Computed values

Compound  System  Method  Remark  Result
methylated amorphous SiO2 (a model of SiOCH), with 2.8 Si-CH3 and 1.4 OH per nm²  reaction O-[C4H12NSi]* + Ru(EtCp)2 → O-Ru(EtCp)* + [C4H12NSi]EtCp (Ru(EtCp)2 = bis(ethylcyclopentadienyl)ruthenium) at a full inhibitor layer of bis(dimethylamino)dimethylsilane (bound by SiMe2(NMe2)2 + H* → SiC4H12N* + C2H7N; 0.7 per nm²), 1.45 nm² cell  ωB97M-V//r2SCAN+rVV10  not checked against measurements; a higher saddle may lie on the way; from a constrained structure, not a true saddle; one patch of a glass that a learned potential made; the slab may have a lower form  transition-state energy relative to the separated reactants 3.20 eV; E<sub>TS</sub> − E<sub>IS</sub>, with the adsorbed state as initial state (IS) 4.08 eV
bare W(110)  reaction Mo(CO)6 → Mo(CO)5* + CO* at a full inhibitor layer of 1-hexyne (bound by BuCCH → C6H9* + ½ H2; 5.4 per nm²), 1.48 nm² cell  r2SCAN+rVV10  not checked against measurements; from a constrained structure, not a true saddle  transition-state energy relative to the separated reactants 4.10 eV; E<sub>TS</sub> − E<sub>IS</sub>, with the adsorbed state as initial state (IS) 4.56 eV; shift of the transition-state energy by the inhibitor, inhibited less uninhibited surface, each at its best site 9.70 eV
amorphous Si<sub>3</sub>N<sub>4</sub> surface with 4.3 NH<sub>2</sub> nm⁻² and 4.3 NH nm⁻²  reaction N-H* + Ru(EtCp)(NC4H4) → N-Ru(EtCp)* + pyrrole (Ru(EtCp)(NC4H4) = (ethylcyclopentadienyl)(pyrrolyl)ruthenium) at a full inhibitor layer of acetylacetone (enol) (bound by Hacac + NH2* → C5H7O2* + NH3; 3.4 per nm²), 1.16 nm² supercell  rev-vdW-DF2//r2SCAN+rVV10  not checked against measurements; from a constrained structure, not a true saddle; its edge-sharing tetrahedra may be unusually reactive; one patch of a glass that a learned potential made; the slab has a lower form  transition-state energy relative to the separated reactants 5.23 eV; E<sub>TS</sub> − E<sub>IS</sub>, with the adsorbed state as initial state (IS) 5.88 eV; shift of the transition-state energy by the inhibitor, inhibited less uninhibited surface, each at its best site 4.93 eV
clean (0001) facet of Ru  reaction Hf(NEtMe)4 → Hf(NEtMe)3* + NEtMe* (Hf(NEtMe)4 = tetrakis(ethylmethylamido)hafnium) at a full inhibitor layer of acetylacetone (enol) (bound by Hacac → C5H7O2* + ½ H2; 2.5 per nm²), 1.57 nm² supercell  r2SCAN+rVV10  not checked against measurements; the inhibitors move aside, over an unknown barrier  transition-state energy relative to the separated reactants 0.65 eV; E<sub>TS</sub> − E<sub>IS</sub>, with the adsorbed state as initial state (IS) 1.80 eV; shift of the transition-state energy by the inhibitor, inhibited less uninhibited surface, each at its best site 3.74 eV; reaction energy before product desorption, relative to the separated reactants -1.19 eV
amorphous Al<sub>2</sub>O<sub>3</sub> with 7.2 OH per 100 Å² of surface  reaction MoF6 → MoF5* + F* at a full inhibitor layer of ethanol (bound by EtOH + OH* → C2H5O* + H2O; 5.4 per nm²), 1.11 nm² supercell  HSE06-D3(BJ)//r2SCAN+rVV10  not checked against measurements; one patch of a glass that a learned potential made; the slab has a lower form  transition-state energy relative to the separated reactants 0.76 eV; E<sub>TS</sub> − E<sub>IS</sub>, with the adsorbed state as initial state (IS) 1.22 eV; shift of the transition-state energy by the inhibitor, inhibited less uninhibited surface, each at its best site 2.64 eV; reaction energy before product desorption, relative to the separated reactants 0.33 eV
amorphous HfO2 with 6.7 OH per nm²  reaction Hf(NMe2)4 → HfC8H24N4(H)* (in which the surface's O-H bond parts, with what it took from the surface in brackets; Hf(NMe2)4 = tetrakis(dimethylamido)hafnium) at a full inhibitor layer of chlorotrimethylsilane (bound by SiMe3Cl + H* → SiC3H9* + HCl; 2.5 per nm²), 1.19 nm² cell  HSE06-D3(BJ)//r2SCAN+rVV10  not checked against measurements; one patch of a glass that a learned potential made  transition-state energy relative to the separated reactants -0.50 eV; E<sub>TS</sub> − E<sub>IS</sub>, with the adsorbed state as initial state (IS) 0.53 eV; shift of the transition-state energy by the inhibitor, inhibited less uninhibited surface, each at its best site 1.98 eV